DFT results

the gas-phase reaction Lu(OtBu)3 → Lu(OtBu)2 + OtBu was studied in a collision-limit estimate on ωB97M-V//PBE0-D3(BJ) (remark: not checked against measurements), where its log10 of an upper bound on the high-pressure rate constant in s⁻¹ (200 °C) equals -31.8, its log10 of an upper bound on the high-pressure rate constant in s⁻¹ (300 °C) equals -23.0 and its log10 of an upper bound on the high-pressure rate constant in s⁻¹ (400 °C) equals -16.7.
Within a collision-limit estimate on PBE0-D3(BJ), the gas-phase reaction HfCl3(NH2) → HfCl2(NH2) + Cl (remark: not checked against measurements) is found to have a log10 of an upper bound on the high-pressure rate constant in s⁻¹ (200 °C) of -39.1, a log10 of an upper bound on the high-pressure rate constant in s⁻¹ (300 °C) of -29.4 and a log10 of an upper bound on the high-pressure rate constant in s⁻¹ (400 °C) of -22.6.
Within a collision-limit estimate on ωB97M(2)//PBE0-D3(BJ), the gas-phase reaction BMe(NH2)2 → B(NH2)2 + Me (remark: not checked against measurements) is found to have a log10 of an upper bound on the high-pressure rate constant in s⁻¹ (200 °C) of -30.4, a log10 of an upper bound on the high-pressure rate constant in s⁻¹ (300 °C) of -21.9 and a log10 of an upper bound on the high-pressure rate constant in s⁻¹ (400 °C) of -15.8.
Within a collision-limit estimate on ωB97M-V//PBE0-D3(BJ), the gas-phase reaction BMe2(OiPr) → BMe(OiPr) + Me (remark: not checked against measurements) is found to have a log10 of an upper bound on the high-pressure rate constant in s⁻¹ (200 °C) of -29.3, a log10 of an upper bound on the high-pressure rate constant in s⁻¹ (300 °C) of -20.9 and a log10 of an upper bound on the high-pressure rate constant in s⁻¹ (400 °C) of -15.1.
the gas-phase reaction NH2Br → NH2 + Br was studied in a collision-limit estimate on ωB97M(2)//PBE0-D3(BJ) (remark: not checked against measurements), where its log10 of an upper bound on the high-pressure rate constant in s⁻¹ (200 °C) equals -7.5, its log10 of an upper bound on the high-pressure rate constant in s⁻¹ (300 °C) equals -3.4 and its log10 of an upper bound on the high-pressure rate constant in s⁻¹ (400 °C) equals -0.4.
Within a collision-limit estimate on PBE0-D3(BJ), the gas-phase reaction Si(vinyl)F3 → SiF3 + vinyl (remark: not checked against measurements) is found to have a log10 of an upper bound on the high-pressure rate constant in s⁻¹ (200 °C) of -28.9, a log10 of an upper bound on the high-pressure rate constant in s⁻¹ (300 °C) of -20.5 and a log10 of an upper bound on the high-pressure rate constant in s⁻¹ (400 °C) of -14.7.
Within a collision-limit estimate on ωB97M(2)//PBE0-D3(BJ), the gas-phase reaction MnCp(CO)2(NMe3) → MnCp(CO)(NMe3) + CO (remark: not checked against measurements; far from the other functionals; a ground state's spin is unsure) is found to have a log10 of an upper bound on the high-pressure rate constant in s⁻¹ (200 °C) of -8.9, a log10 of an upper bound on the high-pressure rate constant in s⁻¹ (300 °C) of -3.9 and a log10 of an upper bound on the high-pressure rate constant in s⁻¹ (400 °C) of -0.4.
Within a collision-limit estimate on ωB97M(2)//PBE0-D3(BJ), the gas-phase reaction MoCl4(NH2) → MoCl4 + NH2 (remark: not checked against measurements) is found to have a log10 of an upper bound on the high-pressure rate constant in s⁻¹ (200 °C) of -6.5, a log10 of an upper bound on the high-pressure rate constant in s⁻¹ (300 °C) of -2.3 and a log10 of an upper bound on the high-pressure rate constant in s⁻¹ (400 °C) of 0.7.
Within a collision-limit estimate on r²SCAN-D4//PBE0-D3(BJ), the gas-phase reaction SeHCl → SeCl + H (remark: not checked against measurements) is found to have a log10 of an upper bound on the high-pressure rate constant in s⁻¹ (200 °C) of -16.5, a log10 of an upper bound on the high-pressure rate constant in s⁻¹ (300 °C) of -10.9 and a log10 of an upper bound on the high-pressure rate constant in s⁻¹ (400 °C) of -6.9.
the gas-phase reaction Hf(vinyl)(OMe)3 → Hf(OMe)3 + vinyl was studied in a collision-limit estimate on r²SCAN-D4//PBE0-D3(BJ) (remark: not checked against measurements), where its log10 of an upper bound on the high-pressure rate constant in s⁻¹ (200 °C) equals -15.9, its log10 of an upper bound on the high-pressure rate constant in s⁻¹ (300 °C) equals -9.5 and its log10 of an upper bound on the high-pressure rate constant in s⁻¹ (400 °C) equals -5.0.
Within a collision-limit estimate on ωB97M-V//PBE0-D3(BJ), the gas-phase reaction GeCl3(NHiPr) → GeCl3 + NHiPr (remark: not checked against measurements) is found to have a log10 of an upper bound on the high-pressure rate constant in s⁻¹ (200 °C) of -16.1, a log10 of an upper bound on the high-pressure rate constant in s⁻¹ (300 °C) of -9.8 and a log10 of an upper bound on the high-pressure rate constant in s⁻¹ (400 °C) of -5.3.
Within a collision-limit estimate on ωB97M-V//PBE0-D3(BJ), the gas-phase reaction AlCl2(acac) → AlCl(acac) + Cl (acac: acetylacetonato) (remark: not checked against measurements) is found to have a log10 of an upper bound on the high-pressure rate constant in s⁻¹ (200 °C) of -42.0, a log10 of an upper bound on the high-pressure rate constant in s⁻¹ (300 °C) of -31.7 and a log10 of an upper bound on the high-pressure rate constant in s⁻¹ (400 °C) of -24.4.
Within a collision-limit estimate on CCSD(T)//PBE0-D3(BJ), the gas-phase reaction YCl3(NH3) → YCl3 + NH3 (remark: not checked against measurements) is found to have a log10 of an upper bound on the high-pressure rate constant in s⁻¹ (200 °C) of 1.0, a log10 of an upper bound on the high-pressure rate constant in s⁻¹ (300 °C) of 3.8 and a log10 of an upper bound on the high-pressure rate constant in s⁻¹ (400 °C) of 5.7.
Within a collision-limit estimate on PBE0-D3(BJ), the gas-phase reaction Hf(NMe2)3(OtBu) → Hf(NMe2)3 + OtBu (remark: not checked against measurements) is found to have a log10 of an upper bound on the high-pressure rate constant in s⁻¹ (200 °C) of -35.6, a log10 of an upper bound on the high-pressure rate constant in s⁻¹ (300 °C) of -26.0 and a log10 of an upper bound on the high-pressure rate constant in s⁻¹ (400 °C) of -19.2.
Within a collision-limit estimate on ωB97M-V//PBE0-D3(BJ), the gas-phase reaction Si(iPr)(NMe2)3 → Si(NMe2)3 + iPr (remark: not checked against measurements) is found to have a log10 of an upper bound on the high-pressure rate constant in s⁻¹ (200 °C) of -18.5, a log10 of an upper bound on the high-pressure rate constant in s⁻¹ (300 °C) of -11.6 and a log10 of an upper bound on the high-pressure rate constant in s⁻¹ (400 °C) of -6.7.
Within a collision-limit estimate on CCSD(T)//PBE0-D3(BJ), the gas-phase reaction BMe2(SiCl3) → BMe2 + SiCl3 (remark: not checked against measurements) is found to have a log10 of an upper bound on the high-pressure rate constant in s⁻¹ (200 °C) of -22.5, a log10 of an upper bound on the high-pressure rate constant in s⁻¹ (300 °C) of -15.2 and a log10 of an upper bound on the high-pressure rate constant in s⁻¹ (400 °C) of -10.2.
Within a collision-limit estimate on ωB97M-V//PBE0-D3(BJ), the gas-phase reaction Ir(Me-amd)(C2H4)2 → Ir(C2H4)2 + Me-amd (Me-amd: N,N'-dimethylacetamidinato) (remark: not checked against measurements; unsure, as CCSD(T) disagrees) is found to have a log10 of an upper bound on the high-pressure rate constant in s⁻¹ (200 °C) of -15.8, a log10 of an upper bound on the high-pressure rate constant in s⁻¹ (300 °C) of -9.5 and a log10 of an upper bound on the high-pressure rate constant in s⁻¹ (400 °C) of -5.1.
Within a collision-limit estimate on r²SCAN-D4//PBE0-D3(BJ), the gas-phase reaction Ti(NHtBu)(OMe)3 → Ti(OMe)3 + NHtBu (remark: not checked against measurements) is found to have a log10 of an upper bound on the high-pressure rate constant in s⁻¹ (200 °C) of -14.0, a log10 of an upper bound on the high-pressure rate constant in s⁻¹ (300 °C) of -7.8 and a log10 of an upper bound on the high-pressure rate constant in s⁻¹ (400 °C) of -3.4.
the gas-phase reaction YCp2(OtBu) → YCp2 + OtBu was studied in a collision-limit estimate on ωB97M-V//PBE0-D3(BJ) (remark: not checked against measurements), where its log10 of an upper bound on the high-pressure rate constant in s⁻¹ (200 °C) equals -35.5, its log10 of an upper bound on the high-pressure rate constant in s⁻¹ (300 °C) equals -25.9 and its log10 of an upper bound on the high-pressure rate constant in s⁻¹ (400 °C) equals -19.2.
Within a collision-limit estimate on ωB97M(2)//PBE0-D3(BJ), the gas-phase reaction Fe(PF3)4 → Fe(PF3)3 + PF3 (remark: not checked against measurements) is found to have a log10 of an upper bound on the high-pressure rate constant in s⁻¹ (200 °C) of -1.1, a log10 of an upper bound on the high-pressure rate constant in s⁻¹ (300 °C) of 2.4 and a log10 of an upper bound on the high-pressure rate constant in s⁻¹ (400 °C) of 4.9.
the gas-phase reaction BF3(NH3) → BF3 + NH3 was studied in a collision-limit estimate on ωB97M-V//PBE0-D3(BJ) (remark: not checked against measurements), where its log10 of an upper bound on the high-pressure rate constant in s⁻¹ (200 °C) equals 8.4, its log10 of an upper bound on the high-pressure rate constant in s⁻¹ (300 °C) equals 9.9 and its log10 of an upper bound on the high-pressure rate constant in s⁻¹ (400 °C) equals 11.0.
Within a collision-limit estimate on ωB97M(2)//PBE0-D3(BJ), the gas-phase reaction PMe2(iBu) → PMe2 + iBu (remark: not checked against measurements) is found to have a log10 of an upper bound on the high-pressure rate constant in s⁻¹ (200 °C) of -13.9, a log10 of an upper bound on the high-pressure rate constant in s⁻¹ (300 °C) of -7.9 and a log10 of an upper bound on the high-pressure rate constant in s⁻¹ (400 °C) of -3.8.
Within a collision-limit estimate on ωB97M(2)//PBE0-D3(BJ), the gas-phase reaction HfCp(NMe2)3 → HfCp(NMe2)2 + NMe2 (remark: not checked against measurements) is found to have a log10 of an upper bound on the high-pressure rate constant in s⁻¹ (200 °C) of -22.1, a log10 of an upper bound on the high-pressure rate constant in s⁻¹ (300 °C) of -14.7 and a log10 of an upper bound on the high-pressure rate constant in s⁻¹ (400 °C) of -9.6.
Within a collision-limit estimate on ωB97M(2)//PBE0-D3(BJ), the gas-phase reaction Ti(vinyl)Cl3 → TiCl3 + vinyl (remark: not checked against measurements) is found to have a log10 of an upper bound on the high-pressure rate constant in s⁻¹ (200 °C) of -9.5, a log10 of an upper bound on the high-pressure rate constant in s⁻¹ (300 °C) of -4.6 and a log10 of an upper bound on the high-pressure rate constant in s⁻¹ (400 °C) of -1.2.